Computed values

Q: What does PBEsol on r2SCAN+rVV10 geometries give for a substrate-free Hf0.5Zr0.5O2 film 8 cation layers thick, cut parallel to the (011) plane of the monoclinic P21/c crystal (clean (2×1) slab, Hf planes alternating with Zr planes) (remark: not checked against measurements)?
A: The surface energy (mean of both faces) is 1.56 J/m2, the energy relative to the bulk monoclinic (P21/c) phase is 457.1 meV per cation and the magnitude of the difference between its faces' vacuum levels is 0.00 eV.

Task: estimate the HSE06 on r2SCAN+rVV10 geometries result for an unsupported 8-cation-layer (011) slab cleaved from ferroelectric o-ZrO2 (Pca21) (polar c axis, -3% in-plane biaxial strain, 1 OH⁻ on the P+ face and 1 H⁺ on the P− face per 36 Å²) (remark: not checked against measurements; it may have no barrier to the lower form; only metastable).
Answer: surface energy (mean of both faces, relative to the equally strained crystal and free H2O at 0 K) 0.98 J/m2 and energy relative to the bulk monoclinic (P21/c) phase without strain and free H2O at 0 K 402.6 meV per cation

Task: estimate the HSE06 on r2SCAN+rVV10 geometries result for a substrate-free HfO2 film 6 cation layers thick, cut parallel to the (001) plane of the monoclinic P21/c crystal (after adsorption of 4 H2O per 26 Å² on each of the two surfaces) (remark: the same calculation in r2SCAN+rVV10 missed its lab check).
Answer: surface energy (mean of both faces, relative to the crystal and free H2O at 0 K) -0.68 J/m2 and energy change from the bare film (per H2O taken up, negative if favorable) -0.941 eV

Q: What does DFT (PBEsol) give for the (3 3 -1) surface of nickel monoaluminide (space group Pm-3m) (unreconstructed, vicinal to (110), most stable step-edge termination (PBEsol, mid-range chemical potentials), lowest-coordinated atom 7-fold Al, excess of 0.5 Al atoms per period relative to bulk plus terraces) (remark: not checked against measurements)?
A: The surface energy (chemical potentials midway between the pure elements' limits) is 1.98 J/m2.

Task: estimate the RPBE//rev-vdW-DF2 result for cobalt monosilicide(110) surface (space group P213) (outer planes as cut: Si/Si/CoSi/Co at depths of 0.0/0.4/1.0/1.6 Å) (remark: not checked against measurements).
Answer: surface energy (at mid-range chemical potentials) 1.97 J/m2

Task: estimate the r2SCAN on r2SCAN+rVV10 geometries result for a substrate-free TiO2 film (tetragonal rutile, P42/mnm) with (001) orientation and 9 layers of cations (clean surface) (remark: not checked against measurements).
Answer: surface energy (mean of both faces) 1.60 J/m2 and magnitude of the difference between its faces' vacuum levels 0.00 eV

Q: What does PBEsol on r2SCAN+rVV10 geometries give for a free-standing (0001)-cut membrane of corundum-structured Al2O3 (R-3c) comprising 8 cationic layers (1 adsorbed HF per face per 20 Å² surface unit cell, indices based on a 4.8 × 4.8 × 13.0 Å unit cell) (remark: not checked against measurements)?
A: The surface energy (mean of both faces, relative to the crystal and free HF at 0 K) is 0.21 J/m2, the energy relative to the bulk α (corundum, R-3c) phase and free HF at 0 K is 31.6 meV per cation and the energy change from the bare film (per HF taken up, negative if favorable) is -2.007 eV.

Q: What does r2SCAN on r2SCAN+rVV10 geometries give for the 8-cation-layer free-standing (100) slab of NaCl-type MgO (Fm-3m) (2×2 in-plane cell, uptake of 2 NH3 per face per 35 Å²) (remark: not checked against measurements)?
A: The surface energy (mean of both faces, relative to the crystal and free NH3 at 0 K) is 0.66 J/m2, the energy relative to the bulk rock salt (Fm-3m) phase and free NH3 at 0 K is 90.6 meV per cation and the energy change from the bare film (per NH3 taken up, negative if favorable) is -0.476 eV.

Task: estimate the rev-vdW-DF2 result for tungsten disilicide(112) surface (space group I4/mmm) (outer planes as cut: Si/Si/W/Si at depths of 0.0/0.7/1.3/2.0 Å, axes: 3.2 × 3.2 × 7.9 Å) (remark: not checked against measurements).
Answer: surface energy (at mid-range chemical potentials) 2.22 J/m2, surface energy (Si-poor limit) 2.39 J/m2 and surface energy (Si-rich limit) 2.05 J/m2

Q: What does r2SCAN+rVV10//rev-vdW-DF2 give for the (10-10) surface of Pd2Si (space group P-62m) (outer planes as cut: Pd/Si/Pd/Pd at depths of 0.0/0.4/0.7/1.9 Å) (remark: not checked against measurements)?
A: The surface energy is 2.26 J/m2.